{"compound": "In3Ga4As2Sb5", "space_group": "P1", "system": "S substituting for As (next to 3 Ga and 1 In), 1 in 4", "method": "r2SCAN", "length of lattice vector a [Å]": 4.402, "b [Å]": 9.737, "c-axis length [Å]": 10.70, "⟨dNN⟩ (dopant site, 4-fold coordination) [Å]": 2.590, "volumetric strain based on volume per atom [%]": 0.245}
{"compound": "B19 IrW", "space_group": "Pmma, #51", "method": "HSE06", "computed band-gap energy [eV]": 0.00}
{"compound": "ScTeS", "space_group": "Cmcm, #63", "system": "tellurium-site iodine, on 1 of 12 sublattice sites", "method": "PBEsol", "substitution energy [eV]": -0.24}
{"compound": "ordered Mg₀.₇₅Zn₀.₂₅O", "space_group": "P4̄3m, #215", "system": "oxygen-site phosphorus, on 1 of 16 sublattice sites", "method": "PBEsol+SOC", "net spin magnetisation per cell [μ_B]": 0.999, "maximum atom-resolved spin moment [μ_B]": 0.305, "maximum absolute m_orb over all atomic sites [μ_B]": 0.057}
{"compound": "K2BeGeCl6", "space_group": "R3", "method": "GW (G0W0@PBE)", "computed band-gap energy [eV]": 6.23}
{"compound": "InCu₄Au", "space_group": "F4̄3m, #216", "method": "LDA (VWN)", "N(E) within ~0.4 eV of EF [states/eV per atom]": 0.335}
{"compound": "(112̄0) BiCuBa surface", "space_group": "P6̄m2, #187", "system": "slab thickness = 6.9 Å", "method": "HSE06", "computed Eg^dir [eV]": 0.386}
{"compound": "Y₃O", "space_group": "P6₃22, #182", "system": "neutral yttrium self-interstitial, supercell of 24 atoms, under yttrium-rich conditions", "method": "MS-B86bl", "remark": "doubtful: it includes the strain energy of another functional's geometry", "formation energy E_f [eV]": 2.80}